Simulation summary

With r2SCAN+D3(BJ), we obtain for monoclinic C₆H₈N₂O₂ (P2₁/c, no. 14) a shortest distance from N to its first shell of neighbours of 1.286 Å and a longest distance from N to its first shell of neighbours of 1.371 Å.